Simulation summary

ωB97M-V//ωB97X-D3(BJ) gives gas-phase ligand exchange between MoCl4 and AlH3 to form MoHCl3 and AlH2Cl (remark: not checked against measurements) an enthalpy of reaction at 298 K of -65.0 kJ/mol, a reaction Gibbs free energy (T = 100 °C, p = 1 bar) of -75.2 kJ/mol, a reaction Gibbs free energy (T = 200 °C, p = 1 bar) of -78.4 kJ/mol, a reaction Gibbs free energy (T = 300 °C, p = 1 bar) of -81.7 kJ/mol and a reaction Gibbs free energy (T = 400 °C, p = 1 bar) of -85.0 kJ/mol.
CCSD(T)//PBE0-D3(BJ) gives the gas-phase reaction Al(CH3CH(CH2)CH3)I2 → AlHI2 + CH3C(CH2)CH3 (remark: the same calculation in ωB97M-V missed its lab check) a reaction enthalpy at 298 K of 113.9 kJ/mol.
DFT (LDA) gives wurtzite GaN with B on 4.17% of the cation sites ((0001) film at 0% biaxial strain, one quasi-random Ga46B2N48 cell, single domain) (remark: not checked against measurements) a piezoelectric constant e33 of 0.78 C m⁻², a piezoelectric constant e31 of -0.45 C m⁻², a piezoelectric constant e15 of -0.30 C m⁻² and an effective e31 of a clamped film of -0.64 C m⁻².
PBE0-D3(BJ)//ωB97X-D3(BJ) gives gaseous Mo(SiH3)Cl3 (remark: the singlet is spin-contaminated, so the true gap may be twice this) a singlet–triplet gap (ES − ET) of 35.7 kJ/mol.
ωB97X-D3(BJ) gives gaseous AlMe(vinyl)⁻ (singlet, anion of: methyl(vinyl)aluminium) a r(Al-C) (center to ligand) of 2.051 Å and a bond angle ∠(C–Al–C) of 96 °.
scalar-relativistic MP2 predicts that an isolated neutral Mn–La atom pair (head-on impact, CM-frame energies, lowest electronic state obtained) (remark: not checked against measurements) has a distance of closest approach at 100 eV of 1.059 Å, a distance of closest approach at 300 eV of 0.850 Å, a distance of closest approach at 1000 eV of 0.620 Å and a distance of closest approach at 3000 eV of 0.4458 Å.
r2SCAN-D4//PBE0-D3(BJ) predicts that the gas-phase reaction [B(OSiMe3)3]2 → 2 B(OSiMe3)3 (remark: not checked against measurements; the dimer is a loose pair) has a heat of dissociation at 298 K of 31.3 kJ/mol.
DFT-r2SCAN gives Al at the Mo(110)/TiN(111) coincidence interface with N-terminated TiN (site of lowest segregation energy, one solute atom per 0.98 nm², near-coincidence match of 14:13 surface cells, in-plane rotation 0.8°, misfit accommodated by straining TiN 0.2% and -2.7%) (remark: an idealized interface, with no sites tried inside the TiN) a distance between the aluminum solute and its closest molybdenum neighbor of 2.69 Å, a Bader partial charge of the Al impurity atom of 1.05 e and a V_Vor(Al solute) of 16.4 Å³.
DFT-r2SCAN gives the fcc Rh(111) / 4 atomic planes of rock-salt TiN(001) / fcc Rh(111) junction (listed from the bottom up, matched at 16:11:16 surface cells, strained by up to 1.6%, each crystal's close-packed rows turned from the last one's by 4° then 4°, the two leads twinned) (remark: an idealized interface) an interlayer gap between the lower Rh and the TiN of 2.26 Å, a shortest Rh-N distance across the bottom TiN/Rh interface of 2.20 Å and a shortest Rh-Ti distance across the bottom TiN/Rh interface of 2.39 Å.
rev-vdW-DF2//r2SCAN+rVV10 predicts that CF2 on non-crystalline SiO2 with 4.1 F per nm² (molecular adsorption, coverage 0.69 nm⁻²) (remark: not checked against measurements; one small patch, and a learned potential made the glass; the surface is metastable, as it has a lower form; at best metastable, as a reacted form is lower in r2SCAN+rVV10) has a binding energy to the surface (negative if bound) of -0.25 eV.
DFT-HSE06 predicts that Hg_Ga in monoclinic gallia (lowest-energy configuration for each charge state) (remark: the supercell may bias an open shell's anisotropy; not checked against measurements) has a lowest principal elastic dipole moment at charge +1 and EF = Ev (positive sign: defect expands the lattice) of 8.4 eV, an intermediate principal value of the elastic dipole tensor (positive = expansive) for charge state +1, Fermi level at the VBM of 11.6 eV and a largest eigenvalue of the defect force-dipole tensor at charge +1, with the Fermi level at the valence band edge (positive when the defect expands the lattice) of 13.0 eV.
DFT-r2SCAN gives a Zn atom (bonded to 4 O; 3.65 Å from the defect) at an O vacancy holding two H (charge 0; as two H on metals; the missing O was bonded to 2 Ga and 1 Zn; nearest metals Zn at 1.7 Å, Ga at 2.0 Å, Ga at 2.7 Å, Zn at 2.8 Å and Zn at 3.5 Å) in amorphous InGaZnO4 of low density (5.24 g/cm³) (remark: not checked against measurements; a learned potential made the glass; includes a lasting rearrangement of the glass; with the core hole its sign may differ) a Zn 1s BE shift (initial state only) vs. mean Zn BE of the defect-free film of -0.80 eV and a Zn 1s BE shift (initial state only, same atom, defective minus pristine) of 0.07 eV.
r2SCAN with half a core hole gives an O atom (neighbours Zn at 1.94 Å (which has 5 O), Zn at 1.99 Å (4 O), Zn at 2.00 Å (4 O), Zn at 2.01 Å (4 O)) in amorphous In-Zn-O with In:Zn = 1:3 (defect-free, melt-quenched sample 3, broadened by 1 eV, energy scale aligned to the experimental peak of ZnO) (remark: not checked against measurements; a learned potential made the glass) an O K-edge XAS peak cross-section (1st of 2 peaks) of 1.39 Mb and a peak absorption cross section at the oxygen K edge (2nd peak out of 2) of 0.54 Mb.
HSE06 ΔSCF on r2SCAN geometries gives an In atom (with a share of the trapped electrons; neighbours O at 2.09, 2.12, 2.19 and 2.25 Å; nearest metal Zn at 3.02 Å; 2.27 Å from the defect) at an O vacancy (charge 0; the missing O was bonded to 2 In and 2 Zn; nearest metals Zn at 2.1 Å, In at 2.3 Å, Zn at 2.3 Å, In at 2.5 Å and Zn at 2.9 Å) in amorphous In-Ga-Zn oxide (In:Ga:Zn = 5:1:6) (remark: not checked against measurements; a learned potential made the glass; it may ionize in a larger cell) an indium 3d core-level binding energy minus its mean value in the film without defects of -0.91 eV.
ωB97M(2)//PBE0-D3(BJ) predicts that the gas-phase reaction FeCpEt(CO)2 → FeCpEt(CO) + CO (remark: this method missed its lab check; a ground state's spin is unsure) has a ΔH_diss(298 K) of the bond of 156.7 kJ/mol.
r2SCAN+rVV10 predicts that polar o-Hf0.5Zr0.5O2 co-doped on the cation sublattice with La (12.5%) and Nb (12.5%) (0 GPa, Hf12Zr12La4Nb4O64 quasirandom supercell, single configuration) (remark: not checked against measurements) has a mean optical dielectric constant of 5.05.
ωB97M-V//ωB97X-D3(BJ) predicts that the gas-phase ion-pair formation e⁻ + BH(NMe2) → BH⁻ + NMe2⁺ + e⁻ (remark: not checked against measurements; a ground state's spin is unsure; the ion is taken intact, though it has a lower isomer) has a thermodynamic threshold (T = 0 K) of 13.26 eV.
ωB97M-V//ωB97X-D3(BJ) predicts that the gas-phase dissociation SiH2(OMe)2⁺ → SiH(OMe)2⁺ + H (remark: not checked against measurements) has a dissociation energy at 0 K of 0.39 eV.
HSE06 on r2SCAN+rVV10 geometries gives a freestanding (110)-oriented tetragonal HfO2 (P42/nmc) thin film with a thickness of 6 cation layers (indexed with a = 3.6 Å, b = 3.6 Å, c = 5.2 Å, coverage of 1 H2O per 26 Å² on each surface) (remark: this method missed its lab check; it may have no barrier to the lower form; sensitive to the arrangement of H; only metastable; the k-mesh can miss a band edge) a bulk-referenced IP of the surface with the higher vacuum energy of 8.07 eV and an ionisation energy from the bulk band edge (face with the lower vacuum level) of 8.04 eV.
PBE0-D3(BJ)/SMD//B3LYP-D4 gives the aqueous cleavage of the Si-O bond of Si(OH)3-OC2H5 (a cluster model of deposited SiO2) by F⁻ (3 further explicit waters, etchant at 1 mol/L, associative path) (remark: this method missed its lab check) an activation free energy at 25 °C (largest rise from the reactants or any earlier minimum) of 72.5 kJ/mol and a log10(k_Eyring/s⁻¹) per bond at 25 °C with 1 mol/L etchant of 0.1.
r2SCAN ΔSCF on r2SCAN+rVV10 geometries predicts that a C atom (in C11H13Hf; bonded to 3 H and Hf, and to Mo of the surface) of reacted HfCp2Me2 (split into C11H13Hf (on Mo) and CH3 (on Mo)) on pristine Mo(110) (coverage = 0.89/nm2) (remark: not checked against measurements; other products may be lower) has a core-level C 1s binding-energy shift (relative to C bonded to 3 H and Hf in gaseous HfCp2Me2, after adding the adsorbate-free surface's work function) of -0.34 eV, an initial-state part of the C 1s shift (relative to C bonded to 3 H and Hf in gaseous HfCp2Me2, after adding the adsorbate-free surface's work function) of 2.34 eV and a final-state (screening) part of the C 1s shift (relative to C bonded to 3 H and Hf in gaseous HfCp2Me2, after adding the adsorbate-free surface's work function) of -2.68 eV.
rev-vdW-DF2 predicts that the dissociation of adsorbed Rh(CH2CHCH2)2 into adsorbed Rh(CH2CHCH2)(CH2CHCH) and H on Rh(111) (remark: this method missed its lab check) has an activation energy from the adsorbed reactant of 0.34 eV.
r2SCAN+rVV10 + harmonic transition-state theory on rescaled r2SCAN geometries and vibrations gives interstitial Cl diffusion in AlMo3 (No. 223) (Cl2 pressure of 1 bar, dilute limit assumed, compound phases excluded) (remark: not checked against measurements) a base-10 logarithm of the permeability in atoms per meter per second at 100 °C of -72.2, a base-10 logarithm of the permeability in atoms per meter per second at 400 °C of -32.2 and a base-10 logarithm of the permeability in atoms per meter per second at 800 °C of -13.6.
RPBE on rescaled r2SCAN geometries predicts that a free-standing 0.23 nm thick (110) film of WSi2 (I4/mmm) (1 atomic layer) has a N(EF) of 0.699 states/(eV atom).